{"formula": "α-cristobalite SiO2(101) with 4.9 single silanols per nm²", "case": "reaction O-AlEt2* + H2 → O-AlHEt* + C2H6 (co-reactant's ligand exchange; following O-H* + AlEt3 → O-AlEt2* + C2H6; the grafted Al is bonded to one O and one OH of the surface), 1.63 nm² cell", "xc": "RPBE//r2SCAN+rVV10", "remark": "r2SCAN+rVV10 missed its lab check on barriers", "E(TS) − E(adsorbed reactants) [eV]": 1.40, "TS energy relative to isolated reactants [eV]": 1.43, "reverse barrier from the adsorbed products [eV]": 1.38}